First-principles data

Calculations on Na2TlPTe4 (I-42m) with DSH yield a calculated E_g (direct) of 1.642 eV.